First-principles data

PBE0-D3(BJ) on r²SCAN+rVV10 geometries run on a-SiOCN containing 11 at.% H (Si40O40N18C10H14 cell), reaction Si-N + H2O → Si-OH + H-N of one molecule with one Si-N bond, one reaction site chosen for its low-lying saddle point, scissile bond 1.68 Å, target Si with a first shell of 3 O and 1 N, leaving N with 1 H and 2 Si at 118° and 125° to the scissile bond (remark: the glass is a bond-switching model) finished: computed Γ-point band gap of the cell before the molecule is introduced = 6.46 eV, computed zone-centre energy gap of the cell before the neighbouring molecule reacts = 6.51 eV
transition-state theory on rev-vdW-DF2//r²SCAN+rVV10 run on a-HfO2 with a surface OH coverage of 6.7 per nm², reaction O-H* + HfCp(NMe2)3 → O-Hf(C5H5)(NMe2)2* + HNMe2 (HfCp(NMe2)3 = (cyclopentadienyl)tris(dimethylamido)hafnium) at a full inhibitor layer of ethanethiol (bound by EtSH + OH* → C2H5S* + H2O; 3.3 per nm²), less one molecule per cell,, 1.19 nm² supercell, gas pressure 10 Pa (remark: not checked against measurements; a lower path may exist; a spectator ligand has slipped on or left its metal; one patch of a glass that a learned potential made; with estimated vibrations) finished: log10(net TOF / s⁻¹) at 150 °C, without competing reactions = -12.4, log10(net TOF / s⁻¹) at 250 °C, without competing reactions = -11.4, log10(net TOF / s⁻¹) at 350 °C, without competing reactions = -10.7
DD-PBE0 on HSE06 geometries run on Si (elemental silicon), H_{i} defect, charge 0, spin 1/2, about D3d symmetry, nucleus: Si with 4 Si at 2.35 to 2.36 Å, 4.15 Å from the atom with the most spin, mean of 6 alike (remark: this charge is never the stable one; probably depends on the cell's size) finished: net unpaired spin inside the atomic Voronoi polyhedron = 0.004 electrons
rev-vdW-DF2 run on Ge(100)-(2×1), with one H on each dimer atom, band of the N-C stretch of CH3 bonded to N (mixed with the skeletal bend at Hf bonded to Ge and three N; N-C stretch of CH2 bonded to C and N; the higher in wavenumber of 2 such; one mode per cell) at the reacting site after the step Ge-H* + Hf(NEtMe)4 → Ge-Hf(NEtMe)3* + HNEtMe, 1.3 nm² cell (remark: the product may have lower forms) finished: harmonic frequency ω = 1118 1/cm
RPBE//rev-vdW-DF2 run on atomic I adsorbed on Si-terminated C54-TiSi2(111) (remark: the same calculation in rev-vdW-DF2 missed its lab check) finished: adsorption energy (negative values indicate binding) = -1.97 eV, ΔE_form (ref. HI(g) and H2(g)) = -0.93 eV
r²SCAN-D4//ωB97X-D3(BJ) run on the reactant complex of the gas-phase reaction CH3C(O)OH + cyclo[NHSiH2NHSiH2] → CH3C(O)OSiH2NHSiH2NH2, singlet; second reactant: a molecular model of a silazane ring of two Si; surface modeled: silicon nitride (remark: not checked against measurements; a structure keeps a stray imaginary mode) finished: relative enthalpy at 298 K (vs. separated reactants) = -38.0 kJ mol⁻¹
r²SCAN with HSE06 band edges run on wurtzite AlN (space group P63mc), interstitial Pt (remark: a lower state may be missing) finished: zero-phonon line (ZPL) for electron capture at q = +1 = 3.64 eV, reorganization energy for electron capture by the q = +1 defect = 0.99 eV, average phonon energy ⟨ħω⟩ for electron trapping at a defect of charge +1 = 65 meV, classical barrier for nonradiative electron capture in the +1 charge state = 1.78 eV, PL FWHM (300 K, electron capture, initial charge +1) = 0.65 eV
transition-state theory on optB88-vdW//r²SCAN+rVV10 run on bare W(110) surface, reaction OctPO3H2 → C8H18O3P* + H* (by O-H scission; OctPO3H2 = octylphosphonic acid), 1.48 nm² supercell, gas pressure 10 Pa (remark: r2SCAN+rVV10 missed its lab check on sticking probabilities; crowded by its periodic images) finished: log10(net TOF / s⁻¹) at 150 °C, without competing reactions = 4.3, log10(net TOF / s⁻¹) at 250 °C, without competing reactions = 4.2, log10(net TOF / s⁻¹) at 350 °C, without competing reactions = 4.2, log10(net TOF / s⁻¹) at 450 °C, without competing reactions = 4.1
RPBE//rev-vdW-DF2 run on Cl atom transfer from adsorbed AlCl2F to the Al-terminated Al3Ta(110) surface, leaving AlClF* (remark: this method puts whole depositions too far uphill) finished: energy of reaction with all species adsorbed separately = 0.48 eV
r²SCAN+rVV10 run on disordered RuO2 layer on Ru(0001), with 3.8 OH per nm² (a model of ruthenium's native oxide), reaction OH* + aniline → NHPh* + H2O, 1.57 nm² cell (remark: one patch of a glass that a learned potential made) finished: product-state length of the newly formed Ru–N bond = 2.00 Å
ωB97M-V//PBE0-D3(BJ) run on gas-phase reaction Zr(NH2)2(NMe2)2 → Zr(NH2)2(NMe2) + NMe2 (remark: not checked against measurements) finished: ΔH_diss(298 K) of the bond = 362.6 kJ mol⁻¹, Gibbs free energy of reaction at 298 K and 1 bar = 309 kJ mol⁻¹, Gibbs free energy of reaction at 500 K and 1 bar = 272 kJ mol⁻¹, Gibbs free energy of reaction at 700 K and 1 bar = 235 kJ mol⁻¹
r2SCAN run on grain boundary self-diffusion along the (10-12)[1-210] symmetric tilt boundary in hcp Ru (remark: this method missed its lab check) finished: VFE of Ru = 1.60 eV, Ru self-interstitial formation energy = 3.97 eV